Experimentally, Pb3O4 (P42/mbc) at ambient pressure has a band gap of 2.1 eV (diffuse reflectance spectroscopy). At the r2SCAN level, Pb3O4 [Pbam] (at 6 GPa) shows a computed band gap of 1.2 eV. According to r2SCAN+rVV10, S1 Se1 Sn1 Zn1 [P63mc, no. 186] has a lattice parameter along the a axis of 3.926 Å, a lattice parameter c of 15.67 Å, a crystal density of 4.686 g/cm³, an average nearest-neighbour interatomic distance of 2.489 Å, a min. Sn–1NN distance of 2.618 Å and a longest Sn–neighbour distance in the first coordination sphere of 2.794 Å. According to r2SCAN+rVV10, Ag1 Cu1 Se6 [C2/m, no. 12] ((100) in-plane biaxial strain of -2%) has a longest Ag–neighbour distance in the first coordination sphere of 2.644 Å and an out-of-plane strain normal to (100) of 2.342 %. According to PBEsol+DMFT, CsCl-type CoGa ((111) in-plane biaxial strain of -0.75%) has a largest paramagnetic-state d-shell local moment at long times of 0.206 μB, a maximum equal-time d-shell moment of 1.366 μB and a m*/m_band of 1.470. According to HSE12s, Ag1 Cu2 Zn1 [P4/mmm, no. 123] has a Debye temperature ΘD from the average sound velocity of 282.5 K. At the HSE06 level, Ga1 In5 P4 Sb2 [Pmm2, no. 25] ((010) in-plane biaxial strain of -1.6%) shows a computed band gap of 0.5 eV. At the PBEsol level, N4 Ta2 Ti1 Zr1 [Pmm2, no. 25] ((001) in-plane biaxial strain of -1%) shows a cell volume per atom of 10 Å³ per atom. According to PBEsol, Ge1 Pd3 [Fm-3m, no. 225] has a density of states N(E) averaged over approximately EF ± 0.2 eV of 0.466 states/eV per atom and a Fermi velocity averaged over the Fermi surface of 7.272 10⁵ m/s. According to TM, S5 Sn3 Te1 [P3m1, no. 156] (remark: doubtful: it includes the strain energy of another functional's geometry) has a formation energy from the elements of -0.5 eV atom⁻¹. In the lab, unstrained CuInSe2 (chalcopyrite, I-42d) shows a band gap of 1.04 eV. At the HSE06 level, chalcopyrite CuInSe2 [I-42d] (+3.6% shear strain between [001] and [100]) shows a computed Eg (direct) of 0.701 eV. At the MACE-MPA-0 (machine-learned potential) level, Ag1 Ce1 Cu2 [P63/mmc, no. 194] shows a formation energy from the elements of -0.1 eV atom⁻¹. According to HSEsol, As1 Cu3 Se4 [P-43m, no. 215] has a density of states N(E) averaged over approximately EF ± 0.2 eV of 0.173 states/eV per atom.